With DFT-r2SCAN, we obtain for Al₆CuPdBa₂ (R3̄m) an a of 6.627 Å and a cell length c of 17.96 Å.
With DFT-r2SCAN, we obtain for Sr substituting for Ca in CaCuSb (P63/mmc) (1 in 8) an a of 4.442 Å, a cell length c of 8.328 Å, an average nearest-neighbor distance at the 12-coordinate dopant site of 3.341 Å and a lattice volume change on a per-atom basis of 1.540 %.